NaGdMg2(BF4)8 (C2/m) by r2SCAN+rVV10 (remark: the magnetic order is undecided) => total magnetic moment per atom 0.16 μB per atom
Sr5Bi2Sb2 (Cmce, no. 64) by r2SCAN+rVV10 => total magnetic moment per atom 0.00 μB per atom
Ni4Rh (I4/m) by DFT-r2SCAN => total magnetic moment per atom 0.79 μB per atom
ScTaW2C4 (P63mc) by DFT-r2SCAN => total magnetic moment per atom 0.00 μB per atom